Compound & Symmetry & System & Theory & Result \\
\hline
CsCl-type RuAl & - & -4.5% uniaxial deformation along [111], cell otherwise fixed & r2SCAN-L & electronic density of states near the Fermi level (within about 0.2 eV) 0.746 states/eV per atom; mean Fermi speed 5.738 10⁵ m/s; isotropically averaged Drude plasma energy 7.982 eV; Drude plasma frequency for light polarized in the basal plane 7.936 eV; c-axis Drude plasma frequency 8.074 eV; directionally averaged resistivity–mean free path product 5.517 10⁻¹⁶ Ω m² \\
La$_3$CuGe$_3$ & Imm2 & (001) in-plane biaxial strain of -1% & PBEsol & electronic density of states near the Fermi level (within about 0.2 eV) 0.795 states/eV per atom; E$_{strained}$ − E$_{unstrained}$ 2.015 meV/atom; average in-plane stress (σ$_{xx}$ + σ$_{yy}$)/2 (tensile > 0) -1.402 GPa \\
ZrSeTe & C2/m & -1.6% uniaxial strain along [100] & rVV10 & electronic density of states near the Fermi level (within about 0.2 eV) 0.153 states/eV per atom; E$_{strained}$ − E$_{unstrained}$ 0.807 meV/atom; uniaxial stress (tension positive) -0.577 GPa \\
NbPt & Amm2 & uniaxial strain ∥ [001]: +0.5% & r2SCAN & electronic density of states near the Fermi level (within about 0.2 eV) 0.854 states/eV per atom \\
LaNi$_2$Si & Pmmn & - & r2SCAN+rVV10 & electronic density of states near the Fermi level (within about 0.2 eV) 0.859 states/eV per atom \\
Mo4N3 & R-3m & - & HSE06 & electronic density of states near the Fermi level (within about 0.2 eV) 0.455 states/eV per atom \\
RuPt$_2$Cd & P4/mmm & - & optPBE-vdW & electronic density of states near the Fermi level (within about 0.2 eV) 1.021 states/eV per atom; mean Fermi speed 3.102 10⁵ m/s \\
TiTa$_2$W & P4/mmm & at the lattice parameters of TiTa$_2$Cr & PBEsol & electronic density of states near the Fermi level (within about 0.2 eV) 1.296 states/eV per atom; mean Fermi speed 4.322 10⁵ m/s \\